CrMoO$_6$ (space group C2) by HSE -> calculated minimum vertical gap between the valence and conduction bands 3.59 eV